DFT results

Ti2TaZn in P4/mmm / DFT (LDA) / density of states within about 0.2 eV of the Fermi level: 1.310 states/eV per atom / mean Fermi velocity: 2.920 10⁵ m/s
ZrWS4 in P2/m / DFT-r2SCAN / density of states within about 0.2 eV of the Fermi level: 0.526 states/eV per atom
ScAgCuMg in F-43m / BEEF-vdW / density of states within about 0.2 eV of the Fermi level: 0.770 states/eV per atom / mean Fermi velocity: 4.620 10⁵ m/s
Mo2AsP in Imm2 / DFT-PBEsol / density of states within about 0.2 eV of the Fermi level: 0.662 states/eV per atom / mean Fermi velocity: 3.565 10⁵ m/s / shear modulus (Hill average): 102.0 GPa / Young's modulus (Hill average): 265.0 GPa / Drude plasma energy (mean over directions): 4.196 eV / resistivity times mean free path, ρλ (mean over directions): 11.76 10⁻¹⁶ Ω m²
HgCuSTe in R3m / DFT (LDA) / density of states within about 0.2 eV of the Fermi level: 0.538 states/eV per atom
Ta2MoCN2 in Pm / DFT-HSE06 / density of states within about 0.2 eV of the Fermi level: 0.122 states/eV per atom
ordered W0.375Mo0.625 in P-4m2 / DFT-PBEsol (remark: doubtful: the average over energy may be far from the value at the Fermi level itself, and can even change the other way) / density of states within about 0.2 eV of the Fermi level: 0.564 states/eV per atom
orthorhombic NiGe in Pnma, -3% biaxial strain in the (001) plane, other dimensions held / WC / density of states within about 0.2 eV of the Fermi level: 0.321 states/eV per atom / energy relative to the unstrained cell: 30.20 meV/atom / mean in-plane stress, positive in tension: -13.09 GPa
SnGeSi in P-3m1, +3% biaxial strain in the (0001) plane / DFT-r2SCAN / density of states within about 0.2 eV of the Fermi level: 0.042 states/eV per atom / energy relative to the unstrained cell: 19.68 meV/atom / mean in-plane stress, positive in tension: 3.983 GPa
B2 PdCu in Pm-3m / OFR2 (remark: doubtful: the average over energy may be far from the value at the Fermi level itself, and can even change the other way) / density of states within about 0.2 eV of the Fermi level: 0.990 states/eV per atom
La3AuGa2 in P4/mmm, -2.25% biaxial strain in the (001) plane, other dimensions held / DFT-HSE06 / density of states within about 0.2 eV of the Fermi level: 0.704 states/eV per atom / energy relative to the unstrained cell: 11.78 meV/atom / mean in-plane stress, positive in tension: -3.110 GPa
ordered Zr0.5Ti0.25Hf0.25N in P3m1 / HISS / density of states within about 0.2 eV of the Fermi level: 0.235 states/eV per atom